With ωB97X-D3(BJ), we obtain for the gas-phase conversion of RhCl3 to Rh(PH2)Cl2 via protonolysis by PH3 with release of HCl a H-P distance (reacting bond in the second reactant) of 1.42 Å and a H-P Mayer bond order (reacting bond in the second reactant) of 0.98.